DFT results

CrNbC$_{2}$ (space group R$\bar{3}$m) was studied in rSCAN, where its net spin moment equals 0.55 Bohr magnetons per atom.
Within GFN1-xTB (tight binding), a free-standing 2D crystal of ordered W$_{0.5}$Mo$_{0.5}$SSe (uniaxial strain of +3.2% parallel to the shortest primitive vector) (remark: without LO-TO splitting) is found to have a highest Γ-point phonon frequency of 386 cm-1.
TaNbAsP (space group Imm2) (+1% biaxial strain in the (100) plane) was studied in r²SCAN (remark: doubtful: the k-mesh, or the interpolation on it, may be too coarse), where its electronic DOS in a window of about ±0.2 eV centered on the Fermi energy equals 0.137 states/eV per atom.
Within GGA-PBE, ZnRuP2 (space group R3m) is found to have an electronic DOS in a window of about ±0.2 eV centered on the Fermi energy of 0.736 states/eV per atom and a ⟨v$_{F}$⟩ of 3.680 10⁵ m/s.
Within WC, CoNi (space group P4/mmm) is found to have an electronic DOS in a window of about ±0.2 eV centered on the Fermi energy of 1.169 states/eV per atom, a spin polarization P close to the Fermi level of -71.71 % and a largest single-site spin moment (m$_{max}$) of 1.672 Bohr magnetons. Experiment gives CoNi (Fm-3m) an ordered moment of 1.8 μB (for Co, neutron diffraction).
Within mBJ, ordered BaZr$_{0.5}$Ti$_{0.5}$O$_{3}$ (space group Pmm2) ((010) biaxial strain, ε = +1%) (remark: doubtful) is found to have a m$_{h}$* (harmonic average over directions) of 1.633 mₑ.
LaPd2Ge2 (space group I4/mmm) (+1% uniaxial strain along [100]) was studied in GGA-PBE, where its electronic DOS in a window of about ±0.2 eV centered on the Fermi energy equals 0.539 states/eV per atom, its strain energy E$_{s}$ equals 0.593 meV/atom and its uniaxial stress (+ tensile, − compressive) equals 1.046 GPa.
Within r²SCAN, CuBiSCl$_{2}$ (space group Cmcm) (+2% [100] uniaxial strain) (remark: doubtful) is found to have a m$_{h}$* (harmonic average over directions) of 1.209 mₑ.
ordered Cd$_{0.5}$Zn$_{0.5}$S (space group P$\bar{4}$m2) was studied in GGA-PBE, where its formation energy equals -0.73 eV per atom.
Within MACE-MPA-0 (machine-learned potential), In$_{3}$PAsBi (space group Pm) is found to have a lowest zone-centre optic mode frequency (negative when imaginary) of 24.92 cm-1.
Within GGA-PBEsol, a free-standing 2D crystal of WTe$_{2}$ (-0.8% in-plane uniaxial strain perpendicular to the shortest lattice vector) is found to have a strain energy E$_{s}$ of 0.805 meV/atom and a uniaxial stress (tension positive) of -0.810 N/m.
Within Stillinger-Weber (force field), ordered Cd$_{0.625}$Hg$_{0.125}$Zn$_{0.25}$Se (space group P3m1) is found to have a C$_{44}$ of 24.02 GPa.
ordered Cd$_{0.5}$Hg$_{0.5}$S (space group P3m1) (+1% [0001] uniaxial strain) was studied in GGA-PBEsol, where its average transverse strain equals -0.321 %.
Mg2C (space group Fm-3m) (-1.2% uniaxial strain along [001]) was studied in LDA, where its strain energy E$_{s}$ equals 1.852 meV/atom and its uniaxial stress (+ tensile, − compressive) equals -3.713 GPa.
Within GGA-PBEsol, GeZr2TiO8 (space group I-4) is found to have a mass density of 5.671 g/cc, a mean distance to the closest neighbouring atom of 1.869 Å, an a of 4.912 Å, a c lattice constant of 10.46 Å and an average Ge-site bond length (4 nearest neighbors) of 1.777 Å.
Within r²SCAN, Pb2HfTiO6 (space group P4mm) is found to have a m$_{h}$* (harmonic average over directions) of 0.540 mₑ.
Mg2CdCuO4 (space group P4mm) was studied in rev-vdW-DF2 (remark: doubtful), where its electronic DOS in a window of about ±0.2 eV centered on the Fermi energy equals 0.106 states/eV per atom.
Within PET-OMat-S (machine-learned potential), ordered Ta$_{0.5}$Nb$_{0.5}$N (space group Imm2) is found to have a formation energy of -1.12 eV per atom.
HfMoN$_{2}$ (space group P$\bar{3}$m1) ((10$\bar{1}$0) biaxial strain, ε = -3%) was studied in GGA-PBE, where its mean atomic volume equals 10.6 Å^3/atom.
Within GGA-PBE, monoclinic HfO2 (space group P21/c) (+1.5% uniaxial strain along [100]) is found to have a strain energy E$_{s}$ of 1.905 meV/atom and a uniaxial stress (+ tensile, − compressive) of 3.608 GPa.
Within PBE+U, Gd$_{2}$Sm$_{7}$Co$_{6}$ (space group R$\bar{3}$) is found to have an a of 8.807 Å and a c lattice constant of 15.63 Å.
Within GGA-PBEsol, ScZnAlO$_{4}$ (space group R3m) is found to have a calculated minimum direct band gap of 3.167 eV.
LaBiIn2O6 (space group R32) was studied in MACE-MPA-0 (machine-learned potential), where its lowest zone-centre optic mode frequency (negative when imaginary) equals -144.6 cm-1.
WRu3 (space group Pm-3m) (on the lattice of NbRu3) was studied in GGA-PBE, where its C$_{44}$ equals 209.4 GPa, its Poisson's ratio (Voigt–Reuss–Hill average) equals 0.265, its speed of sound (longitudinal, polycrystalline) equals 5.994 km s⁻¹, its v$_{t}$ (polycrystal) equals 3.391 km s⁻¹ and its θ$_{D}$ from elastic constants equals 457.2 K.
Within r²SCAN, LuNi$_{2}$B$_{2}$C (space group I4/mmm) ((110) biaxial strain, ε = -0.5%) is found to have a calculated band gap of 0.00 eV. As measured, unstrained LuNi2B2C (I4/mmm) has a band gap of 0 eV (a metal, no gap).
Within r²SCAN, KInP$_{2}$S$_{7}$ (space group C2) (+3% (010) biaxial strain, out-of-plane dimension fixed) is found to have a m$_{h}$* (harmonic average over directions) of 1.563 mₑ, a strain energy E$_{s}$ of 6.477 meV/atom and a direction-averaged in-plane stress σ$_{ip}$ (positive for tension) of 1.264 GPa.
Within GGA-PBE, TaNbCN (space group P3m1) ((0001) biaxial strain, ε = +1.2%) is found to have an electronic DOS in a window of about ±0.2 eV centered on the Fermi energy of 0.424 states/eV per atom and a ⟨v$_{F}$⟩ of 4.590 10⁵ m/s.
Within GGA-PBEsol, TiTaC$_{2}$ (space group P6$_{3}$mc) is found to have a mass density of 8.755 g/cc, a mean distance to the closest neighbouring atom of 2.072 Å, an a of 3.606 Å, a c lattice constant of 8.516 Å and an average Ta-site bond length (4 nearest neighbors) of 2.111 Å.
BaSnO$_{2}$ (space group P4mm) was studied in optB88-vdW, where its mean atomic volume equals 19.2 Å^3/atom.
Within GGA-PBEsol, InPtZn (space group Imma) (-2.4% [001] uniaxial strain) is found to have a maximum first-shell Pt–neighbour separation r$_{max}$ of 3.113 Å and an average transverse strain of 1.183 %.
Within r2SCAN+rVV10, ordered Cd$_{0.5}$Zn$_{0.5}$HF (space group Cmmm) is found to have a calculated band gap of 1.36 eV.
Within LDA, Mg$_{2}$Bi (space group P6/mmm) is found to have a calculated band gap of 0.00 eV.